First-principles data

- pristine C54-TiSi2(001), reaction C3H9Si* + H2O → C3H10OSi + H* at a full inhibitor layer of (dimethylamino)trimethylsilane (bound by SiMe3(NMe2) → SiC3H9* + C2H6N*; 1.3 per nm²), 1.57 nm² periodic slab, gas held at 10 Pa: transition-state theory on optB88-vdW//r2SCAN+rVV10 (remark: r2SCAN+rVV10 missed its lab check on layers' densities and losses; a higher saddle may lie on the way; the slab has a lower form) common logarithm of the net per-site reaction rate in s⁻¹ at 150 °C, competition from other reactions ignored 3.1, common logarithm of the net per-site reaction rate in s⁻¹ at 250 °C, competition from other reactions ignored 2.6, common logarithm of the net per-site reaction rate in s⁻¹ at 350 °C, competition from other reactions ignored 2.3, common logarithm of the net per-site reaction rate in s⁻¹ at 450 °C, competition from other reactions ignored 2.1
- O-covered TiN(111) (1 ML O in the sites the next N layer would occupy), 1/3 of the O carrying H, reaction SiMe2(NMe2)2 → SiC6H18N2(H)* (in which the surface's O-H bond parts, with what it took from the surface in brackets; SiMe2(NMe2)2 = bis(dimethylamino)dimethylsilane), 0.93 nm² periodic slab, gas held at 10 Pa: transition-state theory on rev-vdW-DF2//r2SCAN+rVV10 (remark: this method missed its lab check on sticking probabilities; no saddle was found; the product can fall back, so it assumes a further step that takes 1 s) common logarithm of the net per-site reaction rate in s⁻¹ at 150 °C, competition from other reactions ignored -1.9, common logarithm of the net per-site reaction rate in s⁻¹ at 250 °C, competition from other reactions ignored -4.3, common logarithm of the net per-site reaction rate in s⁻¹ at 350 °C, competition from other reactions ignored -6.0, common logarithm of the net per-site reaction rate in s⁻¹ at 450 °C, competition from other reactions ignored -7.2
- NH2/NH-terminated amorphous Si3N4 (4.3 NH2/nm², 4.3 NH/nm²), reaction [C6H4N3]* + MoO2Cl2 → Cl* + [C6H4N3]MoO2Cl at a full inhibitor layer of benzotriazole (bound by benzotriazole + NH2* → C6H4N3* + NH3; 3.4 per nm²), less one molecule per cell,, 1.16 nm² periodic slab, gas held at 10 Pa: transition-state theory on rev-vdW-DF2//r2SCAN+rVV10 (remark: not checked against measurements; from a constrained structure, not a true saddle; its edge-sharing tetrahedra may be unusually reactive; one patch of a glass that a learned potential made; the slab has a lower form; with estimated vibrations) common logarithm of the net per-site reaction rate in s⁻¹ at 250 °C, competition from other reactions ignored -2.6, common logarithm of the net per-site reaction rate in s⁻¹ at 400 °C, competition from other reactions ignored -2.1, common logarithm of the net per-site reaction rate in s⁻¹ at 550 °C, competition from other reactions ignored -1.7
- bare Ru(0001), reaction [C4H9S]* + Ru(C6H6)(chd) → [C4H9S]Ru(C6H6)* + chd (Ru(C6H6)(chd) = (benzene)(1,3-cyclohexadiene)ruthenium) at a full inhibitor layer of butanethiol (bound by BuSH → C4H9S* + ½ H2; 5.7 per nm²), less one molecule per cell,, 1.57 nm² cell, gas at 10 Pa: transition-state theory on optB88-vdW//r2SCAN+rVV10 (remark: not checked against measurements; from a constrained structure, not a true saddle; the final products' energy is unknown; with estimated vibrations) common logarithm of the net per-site reaction rate in s⁻¹ at 150 °C, competition from other reactions ignored -36.8, common logarithm of the net per-site reaction rate in s⁻¹ at 250 °C, competition from other reactions ignored -30.0, common logarithm of the net per-site reaction rate in s⁻¹ at 350 °C, competition from other reactions ignored -25.4
- amorphous Al2O3 with 7.2 OH per nm², reaction O-H* + AlMe2(OiPr) → O-AlMe(OiPr)* + CH4 (AlMe2(OiPr) = isopropoxodimethylaluminium) at a full inhibitor layer of acetylacetone (enol) (bound by Hacac + OH* → C5H7O2* + H2O; 3.6 per nm²), 1.11 nm² cell, gas at 10 Pa: transition-state theory on HSE06-D3(BJ)//r2SCAN+rVV10 (remark: not checked against measurements; one patch of a glass that a learned potential made; the slab has a lower form; with estimated vibrations) common logarithm of the net per-site reaction rate in s⁻¹ at 150 °C, competition from other reactions ignored -7.3, common logarithm of the net per-site reaction rate in s⁻¹ at 250 °C, competition from other reactions ignored -5.8, common logarithm of the net per-site reaction rate in s⁻¹ at 350 °C, competition from other reactions ignored -5.5
- methylated amorphous SiO2 with 2.8 Si-CH3/nm² and 1.4 OH/nm² (model of SiOCH), reaction [C6H14Si]H* + RuO4 → [C6H14Si]ORuO2(OH)* at a full inhibitor layer of butyl(dimethylamino)dimethylsilane (bound by SiMe2(nBu)(NMe2) + H* → SiC6H15* + C2H7N; 0.7 per nm²), 1.45 nm² periodic slab, gas held at 10 Pa: transition-state theory on r2SCAN+rVV10 (remark: not checked against measurements; one patch of a glass that a learned potential made; the slab may have a lower form; with estimated vibrations) common logarithm of the net per-site reaction rate in s⁻¹ at 150 °C, competition from other reactions ignored -5.4, common logarithm of the net per-site reaction rate in s⁻¹ at 250 °C, competition from other reactions ignored -4.2, common logarithm of the net per-site reaction rate in s⁻¹ at 350 °C, competition from other reactions ignored -3.6
- Si(100)-(2×1) with H-Si-Si-H surface dimers (one H per dimer atom), reaction SiH3(NSi2H6) → SiH3* + NSi2H6* (opening one of the surface's Si-Si bonds), 1.18 nm² periodic slab, gas held at 10 Pa: transition-state theory on r2SCAN+rVV10 (remark: this method missed its lab check on sticking probabilities; the product can fall back, so it assumes a further step that takes 1 s; with estimated vibrations) common logarithm of the net per-site reaction rate in s⁻¹ at 150 °C, competition from other reactions ignored -20.0, common logarithm of the net per-site reaction rate in s⁻¹ at 250 °C, competition from other reactions ignored -16.6, common logarithm of the net per-site reaction rate in s⁻¹ at 350 °C, competition from other reactions ignored -14.7, common logarithm of the net per-site reaction rate in s⁻¹ at 450 °C, competition from other reactions ignored -14.6
- bare Cu(111), reaction SiH2I2 → SiHI2* + H*, 0.88 nm² cell, gas at 10 Pa: transition-state theory on optB88-vdW//r2SCAN+rVV10 (remark: r2SCAN+rVV10 missed its lab check on sticking probabilities; assumes that the H is carried off; the adsorbed molecule has a nearly broken bond; with estimated vibrations) common logarithm of the net per-site reaction rate in s⁻¹ at 150 °C, competition from other reactions ignored -1.3, common logarithm of the net per-site reaction rate in s⁻¹ at 250 °C, competition from other reactions ignored 1.5, common logarithm of the net per-site reaction rate in s⁻¹ at 350 °C, competition from other reactions ignored 3.3, common logarithm of the net per-site reaction rate in s⁻¹ at 450 °C, competition from other reactions ignored 4.0
- amorphous Ta2O5 film surface with an areal OH density of 4.7/nm², reaction MoO2Br2 → MoO2Br* + Br*, 1.27 nm² periodic slab, gas held at 10 Pa: transition-state theory on rev-vdW-DF2//r2SCAN+rVV10 (remark: this method missed its lab check on sticking probabilities; a higher saddle may lie on the way; includes a surface proton's move; one patch of a glass that a learned potential made; other bonds change too; the product can fall back, so it assumes a further step that takes 1 s; the saddle may be that of another motion; the slab has a lower form; with estimated vibrations) common logarithm of the net per-site reaction rate in s⁻¹ at 150 °C, competition from other reactions ignored 4.1, common logarithm of the net per-site reaction rate in s⁻¹ at 250 °C, competition from other reactions ignored 2.1, common logarithm of the net per-site reaction rate in s⁻¹ at 350 °C, competition from other reactions ignored -0.5, common logarithm of the net per-site reaction rate in s⁻¹ at 450 °C, competition from other reactions ignored -2.4
- hydroxylated monoclinic ZrO2(-111), with 4.5 bridging OH per nm², reaction MoCl5 → MoCl4* + Cl* at a full inhibitor layer of aniline (bound by aniline + OH* → C6H6N* + H2O; 2.3 per nm²), less one molecule per cell,, 1.33 nm² cell, gas at 10 Pa: transition-state theory on optB88-vdW//r2SCAN+rVV10 (remark: not checked against measurements; the product can fall back, so it assumes a further step that takes 1 s; with estimated vibrations) common logarithm of the net per-site reaction rate in s⁻¹ at 250 °C, competition from other reactions ignored 0.8, common logarithm of the net per-site reaction rate in s⁻¹ at 400 °C, competition from other reactions ignored 0.7, common logarithm of the net per-site reaction rate in s⁻¹ at 550 °C, competition from other reactions ignored 0.3
- bare W(110) slab, reaction Mo(PhEt)2 → C16H19Mo* + H* (by C-H scission; Mo(PhEt)2 = bis(ethylbenzene)molybdenum) at a full inhibitor layer of aniline (bound by aniline → C6H6N* + ½ H2; 2.0 per nm²), 1.48 nm² periodic slab, gas held at 10 Pa: transition-state theory on r2SCAN+rVV10 (remark: not checked against measurements; a structure isn't fully relaxed; assumes that the H is carried off; with estimated vibrations) common logarithm of the net per-site reaction rate in s⁻¹ at 150 °C, competition from other reactions ignored 4.2, common logarithm of the net per-site reaction rate in s⁻¹ at 250 °C, competition from other reactions ignored 4.1, common logarithm of the net per-site reaction rate in s⁻¹ at 350 °C, competition from other reactions ignored 4.1
- amorphous HfO2 with 6.7 OH per nm², reaction [C6H6N]* + Hf(MeCp)2Me2 → Me* + [C6H6N]Hf(MeCp)2Me (Hf(MeCp)2Me2 = dimethylbis(methylcyclopentadienyl)hafnium) at a full inhibitor layer of aniline (bound by aniline + OH* → C6H6N* + H2O; 4.2 per nm²), 1.19 nm² cell, gas at 10 Pa: transition-state theory on r2SCAN+rVV10 (remark: not checked against measurements; a higher saddle may lie on the way; crowded by its periodic images; from a constrained structure, not a true saddle; one patch of a glass that a learned potential made; with estimated vibrations) common logarithm of the net per-site reaction rate in s⁻¹ at 150 °C, competition from other reactions ignored -22.9, common logarithm of the net per-site reaction rate in s⁻¹ at 250 °C, competition from other reactions ignored -19.1, common logarithm of the net per-site reaction rate in s⁻¹ at 350 °C, competition from other reactions ignored -16.6